Computed values

* CrMo$_2$W (space group P4/mmm, No. 123): r2SCAN mean Bader basin volume V$_{Bader}$ of W 16.3 Å³, mean Bader basin volume V$_{Bader}$ of Mo 15.6 Å³, mean Bader basin volume V$_{Bader}$ of Cr 11.7 Å³
* AgBr$_6$NaTi (space group P312, No. 149): r2SCAN+rVV10 mean Bader basin volume V$_{Bader}$ of Na 9.8 Å³, mean Bader basin volume V$_{Bader}$ of Ag 19.5 Å³, mean Bader basin volume V$_{Bader}$ of Ti 9.3 Å³, mean Bader basin volume V$_{Bader}$ of Br 35.7 Å³
* K2SrInCl5 (space group Cmc21): r2SCAN+rVV10 mean Bader basin volume V$_{Bader}$ of K 21.4 Å³, mean Bader basin volume V$_{Bader}$ of Sr 18.7 Å³, mean Bader basin volume V$_{Bader}$ of In 35.0 Å³, mean Bader basin volume V$_{Bader}$ of Cl 37.1 Å³
* F$_8$GaHg$_2$Na (space group P2/m, No. 10): r2SCAN mean Bader basin volume V$_{Bader}$ of Na 8.8 Å³, mean Bader basin volume V$_{Bader}$ of Hg 18.5 Å³, mean Bader basin volume V$_{Bader}$ of Ga 6.6 Å³, mean Bader basin volume V$_{Bader}$ of F 15.2 Å³
* lithium bitartrate (space group P2$_1$, No. 4): r2SCAN+rVV10 mean Bader basin volume V$_{Bader}$ of Li 3.0 Å³, mean Bader basin volume V$_{Bader}$ of H 3.6 Å³, mean Bader basin volume V$_{Bader}$ of C 5.5 Å³, mean Bader basin volume V$_{Bader}$ of O 16.4 Å³
* Ba7Pd4Au (space group Cm): r2SCAN mean Bader basin volume V$_{Bader}$ of Ba 33.5 Å³, mean Bader basin volume V$_{Bader}$ of Pd 43.0 Å³, mean Bader basin volume V$_{Bader}$ of Au 44.6 Å³
* Rb2ZnPu3O12 (space group P-1): r2SCAN+U mean Bader basin volume V$_{Bader}$ of Rb 31.0 Å³, mean Bader basin volume V$_{Bader}$ of Zn 8.4 Å³, mean Bader basin volume V$_{Bader}$ of Pu 13.5 Å³, mean Bader basin volume V$_{Bader}$ of O 16.1 Å³
* HfTiC2 (space group R-3m): r2SCAN mean Bader basin volume V$_{Bader}$ of Hf 10.8 Å³, mean Bader basin volume V$_{Bader}$ of Ti 8.1 Å³, mean Bader basin volume V$_{Bader}$ of C 13.2 Å³
* CoP$_2$Sc$_6$ (space group P$\bar{6}$2m, No. 189): r2SCAN mean Bader basin volume V$_{Bader}$ of Sc 13.0 Å³, mean Bader basin volume V$_{Bader}$ of Co 32.3 Å³, mean Bader basin volume V$_{Bader}$ of P 29.4 Å³
* GeMg$_5$Ni$_6$ (space group Immm, No. 71): r2SCAN mean Bader basin volume V$_{Bader}$ of Mg 5.3 Å³, mean Bader basin volume V$_{Bader}$ of Ni 19.7 Å³, mean Bader basin volume V$_{Bader}$ of Ge 15.3 Å³
* InMn$_2$Zn (space group P4/mmm, No. 123): r2SCAN mean Bader basin volume V$_{Bader}$ of Mn 14.4 Å³, mean Bader basin volume V$_{Bader}$ of Zn 16.3 Å³, mean Bader basin volume V$_{Bader}$ of In 20.6 Å³
* MgNi$_6$Sn (space group P$\bar{6}$m2, No. 187): r2SCAN mean Bader basin volume V$_{Bader}$ of Mg 5.0 Å³, mean Bader basin volume V$_{Bader}$ of Ni 13.0 Å³, mean Bader basin volume V$_{Bader}$ of Sn 15.2 Å³
* CsNpO$_6$U (space group Imma, No. 74): r2SCAN+U mean Bader basin volume V$_{Bader}$ of Cs 41.6 Å³, mean Bader basin volume V$_{Bader}$ of U 14.3 Å³, mean Bader basin volume V$_{Bader}$ of Np 15.2 Å³, mean Bader basin volume V$_{Bader}$ of O 17.0 Å³
* AgInZn (space group P3m1, No. 156): r2SCAN mean Bader basin volume V$_{Bader}$ of Ag 19.6 Å³, mean Bader basin volume V$_{Bader}$ of Zn 16.3 Å³, mean Bader basin volume V$_{Bader}$ of In 21.2 Å³
* BiPdTe (space group P213): r2SCAN+rVV10 mean Bader basin volume V$_{Bader}$ of Bi 26.0 Å³, mean Bader basin volume V$_{Bader}$ of Pd 19.8 Å³, mean Bader basin volume V$_{Bader}$ of Te 29.0 Å³
* In3TaO7 (space group P-1): r2SCAN mean Bader basin volume V$_{Bader}$ of In 12.0 Å³, mean Bader basin volume V$_{Bader}$ of Ta 8.9 Å³, mean Bader basin volume V$_{Bader}$ of O 13.0 Å³